Computed values

Compound; Space group; measured; Method; Result
Cr3Co2SiN; Fd-3m, no. 227; -; r2SCAN; "ρ_calc 7.07 g/cc; decomposition energy (negative if stable) 66 meV per atom; atomisation energy per atom 4.56 eV per atom; electronic density of states at the Fermi level N(EF) 0.28 per eV per atom"
InNb2O4F2; I4_1/amd, no. 141; -; r2SCAN; "ρ_calc 4.51 g/cc; decomposition energy (negative if stable) 223 meV per atom; atomisation energy per atom 5.68 eV per atom; electronic density of states at the Fermi level N(EF) 0.30 per eV per atom"
Ca7Pb6La2Ge6Si3O34; P-6, no. 174; -; r2SCAN; "ρ_calc 5.34 g/cc; decomposition energy (negative if stable) 20 meV per atom; atomisation energy per atom 5.47 eV per atom"
Ca9Sn3Si4O16I8; P1; -; r2SCAN+rVV10; "ρ_calc 4.34 g/cc; decomposition energy (negative if stable) 26 meV per atom; atomisation energy per atom 5.26 eV per atom"
Ni10Si3O16; R-3m, no. 166; -; r2SCAN; "ρ_calc 5.70 g/cc; decomposition energy (negative if stable) -1 meV per atom; atomisation energy per atom 5.40 eV per atom"
KBa11Ru3OsH24O3F; Pm, no. 6; -; r2SCAN; "ρ_calc 5.50 g/cc; decomposition energy (negative if stable) 37 meV per atom; atomisation energy per atom 3.64 eV per atom"
Sc2Tc3Si; R-3m; -; r2SCAN; "ρ_calc 6.99 g/cc; decomposition energy (negative if stable) 40 meV per atom; electronic density of states at the Fermi level N(EF) 0.62 per eV per atom"
TiNb5Sn2; P-4m2, no. 115; -; r2SCAN; "ρ_calc 8.39 g/cc; atomisation energy per atom 5.66 eV per atom; electronic density of states at the Fermi level N(EF) 1.308 per eV per atom"
VMoO5F; P-1, no. 2; -; r2SCAN+U; "ρ_calc 4.01 g/cc; decomposition energy (negative if stable) 19 meV per atom"
CoRhAl6; P-6m2, no. 187; -; r2SCAN; "ρ_calc 4.63 g/cc; decomposition energy (negative if stable) 14 meV per atom; atomisation energy per atom 4.49 eV per atom; electronic density of states at the Fermi level N(EF) 0.16 per eV per atom"
Li12U3WN12; Im-3m, no. 229; -; r2SCAN; "ρ_calc 6.03 g/cc; decomposition energy (negative if stable) 82 meV per atom; atomisation energy per atom 4.62 eV per atom"
LiCo4GaO8; F-43m, no. 216; -; r2SCAN+U; "ρ_calc 5.73 g/cc; decomposition energy (negative if stable) -32 meV per atom"
gold(III) phosphate; C2/c, no. 15; -; r2SCAN; "ρ_calc 5.70 g/cc; decomposition energy (negative if stable) -123 meV per atom; atomisation energy per atom 4.46 eV per atom"
RhIr3O8; Cmmm, no. 65; -; r2SCAN; "ρ_calc 10.59 g/cc; decomposition energy (negative if stable) -3 meV per atom; atomisation energy per atom 5.10 eV per atom; electronic density of states at the Fermi level N(EF) 0.46 per eV per atom"
Y3Al3V2O12; Ia-3d, no. 230; -; r2SCAN; "ρ_calc 4.71 g/cc; decomposition energy (negative if stable) 4 meV per atom; atomisation energy per atom 6.72 eV per atom"
wakefieldite (yttrium vanadate); -; density = 4.25 g/cm³ (zircon, calculated from X-ray cell); r2SCAN+U; "ρ_calc 4.24 g/cc; decomposition energy (negative if stable) -194 meV per atom"
NaNiGa2Al4; P4/mmm, no. 123; -; PBEsol; "ρ_calc 3.90 g/cc; electronic density of states at the Fermi level N(EF) 0.32 per eV per atom"
AlNOF4; Pc; -; r2SCAN+rVV10; "ρ_calc 2.87 g/cc; decomposition energy (negative if stable) -7 meV per atom; atomisation energy per atom 4.59 eV per atom"
zinc-blende BeSe; F-43m; density = 4.315 g/cm³ (sphalerite), cohesive energy = 725 kJ/mol (heats of formation); r2SCAN; "ρ_calc 4.25 g/cc; decomposition energy (negative if stable) -939 meV per atom; atomisation energy per atom 4.10 eV per atom"
Pt4SeS3; P-4m2, no. 115; -; r2SCAN; "ρ_calc 10.24 g/cc; decomposition energy (negative if stable) 14 meV per atom; atomisation energy per atom 4.76 eV per atom"
Mg2NbS2F3; P-6m2; -; r2SCAN; "ρ_calc 3.64 g/cc; decomposition energy (negative if stable) 141 meV per atom; atomisation energy per atom 4.95 eV per atom"
LaO(O2); Pmmn, no. 59; -; r2SCAN+rVV10; "ρ_calc 5.75 g/cc; decomposition energy (negative if stable) 75 meV per atom; atomisation energy per atom 5.53 eV per atom"
NiIrO4; Cmmm, no. 65; -; r2SCAN; "ρ_calc 8.59 g/cc; decomposition energy (negative if stable) 3 meV per atom; atomisation energy per atom 4.82 eV per atom; electronic density of states at the Fermi level N(EF) 0.26 per eV per atom"
Al4BiSb3; R3m, no. 160; -; r2SCAN; "ρ_calc 4.70 g/cc; decomposition energy (negative if stable) 4 meV per atom; atomisation energy per atom 3.24 eV per atom"